First-principles data

With DFT-LDA, we obtain for Cs2PbZn2S4 (C2/m) (+1.6% biaxial strain parallel to (001)) a conduction-band effective mass of 0.49 m_0. Calculations on Cu7Si2 (P-3m1) with BEEF-vdW yield a ΔH_f of 0.0 eV/atom.